Computed values

Within r2SCAN, Ni2MgY2 in P4/mbm is found to have an E_form of -0.32 eV/atom.
Within HSE06, SrMg2Ga2N4 in C2/m is found to have an E_form of -0.69 eV/atom.
beta-NaFeO2-type CdGeN2 was studied in HSE06, where its E_form equals 0.00 eV/atom.
In3PdMg in I4mm was studied in r2SCAN+rVV10, where its E_form equals -0.27 eV/atom.
Hf2GeAs3 in P-4m2 was studied in r2SCAN, where its E_form equals -0.79 eV/atom.
WSc7B24O48 in P1 was studied in r2SCAN, where its E_form equals -2.78 eV/atom.
MoBe8Ge4Si3P16 in I-4 was studied in r2SCAN, where its E_form equals -0.33 eV/atom.
Ir2Nb2Pr in I4/mmm was studied in r2SCAN, where its E_form equals -0.63 eV/atom.
ordered Sr0.25Ca0.75Si in Pmm2 was studied in r2SCAN, where its E_form equals -0.58 eV/atom.
Within HSE06+D3, SnCaCl4 in C2/m is found to have an E_form of -1.88 eV/atom.
AuPd3Mg2 in Cmmm was studied in r2SCAN, where its E_form equals -0.61 eV/atom.
YZrMn4Ge4 in P4/mmm was studied in r2SCAN, where its E_form equals -0.48 eV/atom.
Within r2SCAN, ZnK4P2 in R-3m is found to have an E_form of -0.53 eV/atom.
Within r2SCAN, TaTe5 in Cmcm is found to have an E_form of -0.19 eV/atom.
Within r2SCAN+D4, Nb3Te4S2 in C2/m is found to have an E_form of -0.77 eV/atom.
Within r2SCAN, Ag4Li5 in I4/mmm is found to have an E_form of -0.15 eV/atom.
Within r2SCAN, La5Ga3F in P4/ncc (no spin) is found to have an E_form of -1.14 eV/atom.
Within r2SCAN, V3In12CuO28 in Imm2 is found to have an E_form of -1.81 eV/atom.
Within r2SCAN, ThLa2B6C3 in R-3m is found to have an E_form of -0.53 eV/atom.
VHg3O2F6 in R-3m was studied in r2SCAN+rVV10, where its E_form equals -1.95 eV/atom.
Within r2SCANh, Cr11TaSi24 in F222 is found to have an E_form of -0.14 eV/atom.
Within r2SCAN, Ba2NiIr in R3m is found to have an E_form of -0.20 eV/atom.
Within r2SCANh, CuMn6(P3O10)(P2O7)2 in P21/m is found to have an E_form of -2.33 eV/atom.
La3Cu28SiO48 in P1 was studied in r2SCAN+U, where its E_form equals -0.90 eV/atom.
Within r2SCAN, AlOsNb6 in Pm-3 is found to have an E_form of -0.30 eV/atom.
MoAl2O6 in P42/mnm was studied in r2SCAN, where its E_form equals -2.71 eV/atom.
Al8As7N in F-43m was studied in r2SCANh, where its E_form equals -0.61 eV/atom.
Sb2AsS2 in C2/m was studied in r2SCAN+D4, where its E_form equals -0.22 eV/atom.
Mg17GaAl11H in P1 (no spin) was studied in r2SCAN, where its E_form equals -0.02 eV/atom.
Within r2SCAN, CoNiGa2 in Fm-3m is found to have an E_form of -0.28 eV/atom.
Pd5BaAs3 in Cmcm was studied in r2SCAN, where its E_form equals -0.68 eV/atom.
Ba4LuAu7F32 in P1 was studied in r2SCAN, where its E_form equals -2.35 eV/atom.